Simulation summary

NiSnF4 (No. 2) by r2SCAN+U => linear pressure coefficient of E_g -75.9 meV/GPa, calculated volumetric deformation potential of the energy gap 2.74 eV, calculated rate of change of the minimum vertical gap with the natural logarithm of volume 3.39 eV, d ln μ/d ln V of the magnetic moment μ 0.01, K 36.1 GPa
C12H17ClN4O (No. 2) by r2SCAN+rVV10 => elastic constant C45 0.4 GPa, elastic constant C46 3.0 GPa, elastic constant C56 -1.8 GPa
CaZn3O4 (No. 8) by r2SCAN shifted to the HSE06 gap => threshold energy for direct absorption of 1 per micrometer 3.04 eV, calculated onset–gap separation (E_onset − E_gap) 0.01 eV, threshold energy for direct absorption of 10 per micrometer 3.67 eV, α_dir(589 nm) 0.00 per μm, ideal PCE at 0.5 μm absorber thickness (direct transitions only) 4.1 %
Mn3SnO8 (No. 3) by r2SCAN+U shifted to the HSE06 gap => calculated onset–gap separation (E_onset − E_gap) 0.20 eV, threshold energy for direct absorption of 10 per micrometer 2.98 eV, α_dir(589 nm) 0.00 per μm, ideal PCE at 0.5 μm absorber thickness (direct transitions only) 12.5 %
La2CuAu (No. 31) by r²SCAN => bulk modulus B_0 63 GPa
CoPt4Cu2 (No. 65) by r²SCAN => ε′(633 nm) -13, ε″(633 nm) 25
MnNi9Si2 (P4/mmm) by r²SCAN => local magnetic moment on Mn 3.57 μB
ordered Ba0.5Ca0.5SnO3 (No. 26) by r²SCAN => mean Bader effective charge Q_B of Ba 1.56 e, mean Bader effective charge Q_B of Ca 1.63 e, mean Bader effective charge Q_B of Sn 2.57 e, mean Bader effective charge Q_B of O -1.39 e